Computed values

r2SCAN meta-GGA run on YPdTeO6 (space group P-31c) finished: gap slope with pressure = -0.1 meV/GPa, calculated gap slope with log volume = 0.01 eV, calculated least direct gap slope with log volume = 0.06 eV, log moment slope with log volume = 0.11, hydrostatic bulk modulus = 147 GPa